Simulation summary

Calculations on Sn replacing Sb (next to 1 Au, 2 Pt and 1 Sb) in Pt₃AuSb₈ (space group #148) (1 of 16 replaced) with OFR2 (remark: doubtful: it includes the strain energy of another functional's geometry) yield a substitution energy E_sub of -0.10 eV.

With HSE06 hybrid DFT, we obtain for Cu replacing Ni (site 1 of 5) in Fe₃CoNi₁₂ (space group #123) (Cu doping level: 8.33%) an average DOS within approximately ±0.4 eV of the Fermi level of 0.253 states/eV per atom, a spin polarization near the Fermi level of -11.53 %, a total spin magnetic moment of the cell of 21.24 μ_B and a maximum spin magnetic moment on a single atom of 3.538 μ_B.

Calculations on Ti₂Ni₂Al (space group #127) with DFT (PBEsol) yield an average DOS within approximately ±0.2 eV of the Fermi level of 0.650 states/eV per atom, a Voigt–Reuss–Hill shear modulus of 73.03 GPa, a Hill-averaged Young's modulus of 190.5 GPa, a C11 of 248.6 GPa, a C12 of 127.5 GPa and a C13 of 118.4 GPa.

Calculations on W replacing Mo in V₂MoSe₆ (space group #2) (1 of 4 replaced) with HSE06+D3(BJ) yield a substitution energy E_sub of 0.40 eV.

Calculations on Os₅Ru₄As₆ (space group #146) with r2SCAN meta-GGA yield a crystal density of 13.00 g/cm3, an average distance from each atom to its closest neighbor of 2.431 Å, a unit cell dimension a of 6.906 Å, a c of 16.75 Å, a mean interatomic distance between ruthenium and its 4 nearest neighbouring atoms of 2.402 Å and a mean interatomic distance between osmium and its 4 nearest neighbouring atoms of 2.534 Å.

With EAM (force field), we obtain for the MgPt₅Pd₂ (100) surface (space group #139) (3.9 Å slab) a surface formation energy of 1.79 J m⁻².

Calculations on Mg4Pd3In (space group P4/mmm) with PET-OMat-S (machine-learned potential) (remark: doubtful: it relaxed to a cell whose proportions differ from the given one's by over 8%) yield a C44 of 50.61 GPa and a Poisson's ratio ν_H in the Hill approximation of 0.343.

With r2SCAN meta-GGA, we obtain for Nb₂C (space group #62) an average DOS within approximately ±0.4 eV of the Fermi level of 0.379 states/eV per atom.

Calculations on InGaAl₂P₄ (space group #115) with BLYP yield a computed largest energy gap near the Fermi level of 1.671 eV and a computed energy separation between the highest filled and lowest empty states of 1.671 eV.

Calculations on Pb₄SnSSe₄ (space group #12) with DFT-LDA (remark: doubtful: the gap is so narrow that the bands may be crossed or inverted) yield a computed E_g^dir of 0.060 eV.

With DFT (PBEsol), we obtain for VCoPtPd (space group #119) (remark: doubtful) an average DOS within approximately ±0.2 eV of the Fermi level of 0.995 states/eV per atom, a mean magnitude of the group velocity on the Fermi surface of 2.568 10⁵ m/s, a spin polarization near the Fermi level of -44.17 %, a Voigt–Reuss–Hill shear modulus of 91.86 GPa, a Hill-averaged Young's modulus of 243.4 GPa and a C11 of 282.8 GPa.

With HSE06 hybrid DFT, we obtain for the scheelite-type LiScF₄ (001) surface (12.5 Å slab) a CBM depth below vacuum of 2.33 eV.

Calculations on Cr replacing Mn in Na₂MnSnSe₄ (space group #82) (1 of 4 replaced) with r2SCAN meta-GGA yield a total spin magnetic moment of the cell of 1 μ_B and a maximum spin magnetic moment on a single atom of 4.455 μ_B.

With DFT (PBEsol), we obtain for the (11-20) surface of MnPtGe (space group P-6m2) (6.4 Å film) a net magnetization of 1.28 μB/atom.

With optB88-vdW, we obtain for Mg₇Sn (space group #139) an average DOS within approximately ±0.4 eV of the Fermi level of 0.384 states/eV per atom.

With DFT-LDA, we obtain for Sr₂MgS₃ (space group #164) (remark: doubtful: it includes the strain energy of another functional's geometry) an enthalpy of formation of -2.13 eV/atom.

Calculations on Sr₂MgRhO₆ (space group #87) with HSEsol (remark: not the ground state) yield a maximum spin magnetic moment on a single atom of 1.449 μ_B.

Calculations on a neutral vacant Cl site in H₆CoN₂Cl₂ (space group #74) (44 atoms/cell) with PBEsol+SOC (remark: doubtful: the moment doesn't fit the electron count, so bands are partly filled on this k-mesh) yield a total spin magnetic moment of the cell of 5.444 μ_B, a maximum spin magnetic moment on a single atom of 1.990 μ_B and a maximum magnitude of the site-projected orbital moment of 0.192 μ_B.

With MACE-MPA-0 (machine-learned potential), we obtain for Y replacing Ta in B1 TaC (1 of 16 replaced) a substitution energy E_sub of 0.62 eV.

Calculations on a neutral vacant Ni site (13-fold site) in PtNi₃Si₂ (space group #99) (24 atoms/cell) with WC yield an average DOS within approximately ±0.4 eV of the Fermi level of 0.273 states/eV per atom.

Calculations on TaNbNi (space group #70) with MACE-MPA-0 (machine-learned potential) yield a V/N of 16.0 Å^3/atom.

Calculations on Na₃BrI₂ (space group #139) with r²SCAN-L yield a directionally averaged hole effective mass (harmonic mean) of 1.020 mₑ.

With HSE06 hybrid DFT, we obtain for Ge replacing Ga in Sc₄Pd₂CuGa (space group #166) (1 of 4 replaced) a substitution energy E_sub of -0.25 eV.

Calculations on O substituting for P (site 4 of 7) in In4Al3P7 (space group R3m) (1 in 21) with DFT-LDA (remark: doubtful: the moment doesn't fit the electron count, so bands are partly filled on this k-mesh) yield a computed energy separation between the highest filled and lowest empty states of 0.000 eV.

Calculations on a sheet of Sb6STe8 with HSEsol (remark: doubtful) yield a CBM depth below vacuum of 4.52 eV.

Calculations on Pb replacing Al (4-fold site) in Sr₂Pt₄Al₃Si (space group #21) (1 of 9 replaced) with DFT (PBEsol) yield a unit cell dimension a of 6.222 Å, a lattice constant b of 6.326 Å, a c of 9.881 Å, an average distance from the dopant site to its 4 nearest neighbors of 2.683 Å and an atomic volume change ΔΩ/Ω_0 of 2.178 %.

With DFT (PBEsol), we obtain for the neutral He interstitial in MnCo₇ (space group #225) (32 atoms/cell) a maximum change in position of a host atom of 0.229 Å.

With SG4, we obtain for Ba₃Ta₂TiO₉ (space group #164) an average DOS within approximately ±0.4 eV of the Fermi level of 0.232 states/eV per atom.

With r2SCAN meta-GGA, we obtain for Zn substituting for Mg (site 5 of 5) in Mg15Y (space group P-6m2) (1 in 30) an average DOS within approximately ±0.4 eV of the Fermi level of 0.443 states/eV per atom.

With HSE06 hybrid DFT, we obtain for the AcHO₂ (100) surface (space group #11) (13.0 Å slab) a computed E_g^dir of 4.515 eV.

Calculations on Cd₄HgO₅ (space group #12) with DFT-LDA yield an average DOS within approximately ±0.2 eV of the Fermi level of 0.299 states/eV per atom.

Calculations on the Ti₃Co₂Au₃ (101̄0) surface (space group #189) (17.6 Å slab) with DFT-LDA (remark: doubtful: it includes the strain energy of another functional's geometry) yield a surface formation energy of 2.67 J m⁻².